Crystal & Space group & Method & Highest phonon frequency [cm-1] & Mean phonon frequency [cm-1] & Debye temperature of the mean phonon frequency [K] & Widest phonon gap [cm-1] & Zero point energy [meV/atom] & Isochoric specific heat at 298 K [J/(g K)] \\
\hline
monoclinic lanthanum orthotantalate & #14 & r²SCAN & 867 & 333 & 638 & 0 & 61.9 & 0.307 \\